Calculated properties

crystal & symmetry & case & method & result \\
\hline
wurtzite BeTe & P63mc & +2.4% biaxial strain in the (0001) plane & r2SCAN & strain energy E_s 11.38 meV atom⁻¹; mean biaxial stress (tension positive) 3.215 GPa \\
CuGePS & R3m & +3.38% shear strain between [1-100] and [11-20] & PET-OMAD-S (machine-learned potential) & strain energy E_s 2.292 meV atom⁻¹; shear component of the stress tensor 1.217 GPa \\
Ga2AlBN4 & P-42m & +1.5% isotropic strain within the (001) plane & PBEsol+D3 & strain energy E_s 4.253 meV atom⁻¹; mean biaxial stress (tension positive) 4.920 GPa \\
Be2CdZn2S5 & R3m & +1% isotropic strain within the (11-20) plane & r2SCAN & strain energy E_s 1.798 meV atom⁻¹; mean biaxial stress (tension positive) 1.541 GPa \\
Zn4SeSPo2 & I-4 & +3% axial strain along [110] at fixed cross-section & PBEsol+D3 & strain energy E_s 6.269 meV atom⁻¹; stress along the uniaxial loading direction (positive for tension) 2.553 GPa \\
ZnCdSSe & Cm & +1% isotropic strain within the (001) plane & PBEsol & strain energy E_s 1.203 meV atom⁻¹; mean biaxial stress (tension positive) 0.817 GPa \\
CdZn3S3Te & Cm & +3% axial strain along [100] at fixed cross-section & PBEsol & strain energy E_s 6.317 meV atom⁻¹; stress along the uniaxial loading direction (positive for tension) 2.937 GPa \\
SrO2 & C2/c & -1.5% isotropic strain within the (001) plane & r2SCAN & strain energy E_s 3.290 meV atom⁻¹; mean biaxial stress (tension positive) -2.139 GPa \\